Ge0.54Ti0.46Ox glass was studied in r²SCAN (remark: a learned potential made the glass), where its static dielectric constant equals 11.8.
amorphous Ge30As29Te29Se12 was studied in r2SCAN with HSE06's shift (remark: a learned potential made the glass), where its refractive index at 1550 nm equals 4.024.